DFT results

compound & case & method & remark & base-10 logarithm of the uptake rate on Mo(110) relative to Al₂O₃ at 150 °C & base-10 logarithm of the uptake rate on Mo(110) relative to Al₂O₃ at 250 °C & base-10 logarithm of the uptake rate on Mo(110) relative to Al₂O₃ at 350 °C \\
\hline
clean Mo(110) surface versus an a-Al₂O₃ surface with 7.2 OH groups per nm² & initial uptake of trimethylgallium with no inhibitor, gas-phase precursor at a pressure of 10 Pa & transition-state theory on optB88-vdW//r2SCAN+rVV10 (no better than guessing on published processes) & r2SCAN+rVV10 missed its lab check on sticking probabilities; first steps on ideal surfaces, not a film's selectivity; one patch of a glass that a learned potential made; the slab has a lower form; this approach missed its lab check on selectivity; uptake on Mo(110) may be too high & 0.0 & 0.0 & 0.0 \\